HSE gives ordered Sn0.75Si0.25O2 (space group P3, no. 143) (remark: doubtful: the cell and its end members may not have kept one structure) a mixing enthalpy with respect to P6322 SiO2 and P6322 SnO2 of 10.37 meV/atom.